DFT results

crystal  symmetry  theory  remark  result
orthorhombic TiPd<sub>3</sub>Cu  Cmcm  DFT-r2SCAN  -  ε<sub>2</sub>^inter(3 eV) 24; ε<sub>2</sub>^inter(5 eV) 6.5
tetragonal Y<sub>2</sub>WO<sub>6</sub>  P4<sub>2</sub>/mnm  DFT-r2SCAN  -  Y 4d PDOS per atom integrated over occupied states 1.1; mean energy of the filled yttrium 4d states measured from the valence band edge -2.93 eV; W 5d PDOS per atom integrated over occupied states 3.0; mean energy of the filled tungsten 5d states measured from the valence band edge -4.38 eV; O 2p PDOS per atom integrated over occupied states 4.9; mean energy of the filled oxygen 2p states measured from the valence band edge -2.32 eV
trigonal PaPuMoO<sub>6</sub>  P-31c  r2SCAN+U  -  O quadrupolar coupling magnitude 2.22 MHz; O NQR frequency ν<sub>NQR</sub> (highest line) 0.623 MHz
Rb3CrCl6  R-3c  DFT-HSE06  -  calculated bandgap energy 4.20 eV
orthorhombic La<sub>2</sub>RhP  Amm2  DFT-r2SCAN  -  ΔH<sub>f</sub> -1.19 eV per atom
monoclinic Y<sub>2</sub>RuGa<sub>2</sub>  C2/m  DFT-r2SCAN  metallic, and in good metals electrons carry most of the heat  Pugh's ductility index (B/G) 2.94; P-wave velocity V<sub>P</sub> 4.36 km s⁻¹; transverse speed of sound 2.11 km s⁻¹; average elastic wave velocity v<sub>m</sub> 2.37 km s⁻¹; θ<sub>Debye</sub> 255 K; κ<sub>L</sub>,min 0.63 W/mK
Ac2PtZn3  Pmm2  DFT-r2SCAN  -  N(E<sub>F</sub>) including spin-orbit coupling 0.64 per eV per atom
cubic BaSrCaFeO<sub>6</sub>  F-43m  r2SCAN+U  -  density of states at the Fermi level 0.39 per eV per atom